{"formula": "Pr5GeSi2", "sg": "I4/mcm", "xc": "r2SCAN", "remark": "4f levels left out", "theoretical band gap [eV]": 0.00}